| formula | space group | method | formation energy from the elements [eV/atom] |
|---|---|---|---|
| C14H12ClNO2 | P-1 | r2SCAN+rVV10 | -0.16 |
| MnW2Se2S4 | Pc | r2SCAN+rVV10 | -0.76 |